Computed values

palladium chromium telluride PdCr$_3$Te$_8$ (R$\bar{3}$m) by r²SCAN+rVV10 → nearest neighbours (Cr–Te) 2.69 Å, nearest neighbours (Pd–Te) 2.70 Å
YZrAl4 (F-43m) by r2SCAN → nearest neighbours (Al–Al) 2.71 Å, nearest neighbours (Y–Al) 3.18 Å, nearest neighbours (Zr–Al) 3.18 Å